DFT results

formula & system & theory & remark & average bond-vector distortion on doping, cation layer 1 counted from the P⁺ face [Å] & average bond-vector distortion on doping, cation layer 2 counted from the P⁺ face [Å] & average bond-vector distortion on doping, cation layer 3 counted from the P⁺ face [Å] & average bond-vector distortion on doping, cation layer 4 counted from the P⁺ face [Å] & average bond-vector distortion on doping, cation layer 5 counted from the P⁺ face [Å] & average bond-vector distortion on doping, cation layer 6 counted from the P⁺ face [Å] \\
\hline
free-standing ZrO2 slab (parent phase: polar orthorhombic Pca21, orientation: (001), cation layers: 6) & Ps ∥ c, 1×2, 2 OH⁻ added on the face the polarization points toward and 2 H⁺ on the opposite face, 1 La for Zr with 1 F for O per 53 Å² cell, dopants in the first cation layer at the face the polarization points toward & r2SCAN+rVV10 & not checked against measurements & 0.27 & 0.14 & 0.05 & 0.02 & 0.01 & 0.00 \\